Calculated properties

ωB97M-V/SMD//B3LYP-D4 with no outer waters predicts that the aqueous conversion of [VO(C4H4O6)(H2O)3] (distorted octahedral, doublet, ligand bound by 1 alcohol O and 1 carboxyl O, protonated at alcohol O and carboxyl O) to [VO(C4H4O6)(H2O)2] (square pyramidal, doublet, ligand bound by 1 alcohol O and 1 carboxyl O, protonated at alcohol O and carboxyl O) (balanced by liquid water; ligand, in any protonation state: L-tartrate) (remark: not checked against measurements) has a standard Gibbs energy change at 25 °C of -3.7 kJ/mol.